Simulation summary

one Sc atom on suspended single-layer 1H-TaS2 with one O substituting for S on the upper side, where it lands from below | rev-vdW-DF2 (remark: the same calculation in r2SCAN+rVV10 missed its lab check) | h above the central plane of the sheet -2.62 Å
one Re atom on free-standing monolayer 1H-MoTe2 with O in place of one Te of the upper face, where it lands from above | r²SCAN+rVV10 (remark: this method missed its lab check) | h above the central plane of the sheet -0.02 Å
one helium atom on suspended monolayer 1H-WSe2 with a single top-side selenium vacancy, at the transition state for passing through | r²SCAN+rVV10 | vertical height above the monolayer's mid-plane -0.82 Å | distance to the defect center projected onto the sheet plane 1.78 Å | partial charge on He (Bader) -0.12 e | distance d(He–W) from the guest He to the sheet's closest W 1.77 Å | hole enlargement (displacement away from the guest in the sheet plane, averaged over the nearest atoms) 0.14 Å | maximum atomic displacement Δr_max within the membrane 0.32 Å